{"compound": "single Na atom on freestanding 1H-MoS₂ monolayer with two adjacent S column vacancies (four S atoms missing)", "system": "where it lands, in a periodic sheet of 77 atoms", "method": "r2SCAN+rVV10", "ε_HOMO relative to E_vac on the atom's side [eV]": -5.12, "LUMO energy relative to the vacuum level on the atom's side [eV]": -4.52}
{"compound": "single Sr atom on freestanding pristine monolayer 1T-HfSe₂", "system": "where it lands, in a periodic sheet of 48 atoms", "method": "HSE06+rVV10 on r2SCAN+rVV10 geometries", "remark": "the spin state depends on the k-mesh", "ε_HOMO relative to E_vac on the atom's side [eV]": -3.77, "LUMO energy relative to the vacuum level on the atom's side [eV]": -3.52}
{"compound": "free-standing monolayer h-BN with a four-atom hole (one B and its three neighbours)", "system": "in a periodic sheet of 68 atoms", "method": "HSE06+rVV10 on r2SCAN+rVV10 geometries", "vacuum-referenced HOMO energy [eV]": -6.78, "LUMO energy relative to the vacuum level [eV]": -1.82}
{"compound": "Ag on free-standing pristine 1L 1H-MoS₂ under +2% biaxial strain (tensile)", "system": "where it lands, in a periodic sheet of 81 atoms", "method": "HSE06+rVV10 on r2SCAN+rVV10 geometries", "remark": "the spin state depends on the k-mesh", "ε_HOMO relative to E_vac on the atom's side [eV]": -4.53, "LUMO energy relative to the vacuum level on the atom's side [eV]": -4.21}
{"compound": "one Cu atom on free-standing monolayer 1T-ZrS2 with one S vacancy in the upper face", "system": "where it lands from above, in a periodic sheet of 47 atoms", "method": "r2SCAN+rVV10", "remark": "the spin state depends on the k-mesh", "ε_HOMO relative to E_vac on the atom's side [eV]": -5.20, "LUMO energy relative to the vacuum level on the atom's side [eV]": -5.09}
{"compound": "Al/1T-PtS₂ monolayer with one upper-face S monovacancy (one Al atom, no substrate)", "system": "where it lands from above, in a periodic sheet of 47 atoms", "method": "r2SCAN+rVV10", "ε_HOMO relative to E_vac on the atom's side [eV]": -5.75, "LUMO energy relative to the vacuum level on the atom's side [eV]": -5.65}
{"compound": "one In atom on free-standing monolayer 1H-WSe2 with one Se vacancy in the upper face", "system": "where it lands from above, in a periodic sheet of 80 atoms", "method": "r2SCAN+rVV10", "ε_HOMO relative to E_vac on the atom's side [eV]": -4.69, "LUMO energy relative to the vacuum level on the atom's side [eV]": -4.11}
{"compound": "single Ca atom on free-standing ML h-BN with an B-rich 5-7 tilt grain boundary (B-B bonds, misorientation 21.8°)", "system": "where it lands from above, in a periodic sheet of 96 atoms", "method": "r2SCAN+rVV10", "remark": "the cell has a second, opposite boundary", "ε_HOMO relative to E_vac on the atom's side [eV]": -3.35, "LUMO energy relative to the vacuum level on the atom's side [eV]": -2.26}
{"compound": "one Li atom on free-standing monolayer 1T-HfSe2 with two Se vacancies, one in each face and as close as they can be", "system": "where it lands, in a periodic sheet of 46 atoms", "method": "r2SCAN+rVV10", "ε_HOMO relative to E_vac on the atom's side [eV]": -4.61, "LUMO energy relative to the vacuum level on the atom's side [eV]": -4.50}
{"compound": "one Al atom on a perfect hexagonal SiO₂ bilayer sheet without a substrate", "system": "where it lands, in a periodic sheet of 84 atoms", "method": "HSE06+rVV10 on r2SCAN+rVV10 geometries", "ε_HOMO relative to E_vac on the atom's side [eV]": -3.40, "LUMO energy relative to the vacuum level on the atom's side [eV]": -2.38}
{"compound": "one Pd atom on free-standing monolayer h-BN with a divacancy", "system": "where it lands, in a periodic sheet of 70 atoms", "method": "r2SCAN+rVV10", "ε_HOMO relative to E_vac on the atom's side [eV]": -5.44, "LUMO energy relative to the vacuum level on the atom's side [eV]": -4.32}
{"compound": "single Sb atom on freestanding monolayer 1H-MoSe₂ with one Mo and its six coordinating Se atoms removed", "system": "where it lands, in a periodic sheet of 74 atoms", "method": "r2SCAN+rVV10", "ε_HOMO relative to E_vac on the atom's side [eV]": -5.37, "LUMO energy relative to the vacuum level on the atom's side [eV]": -5.15}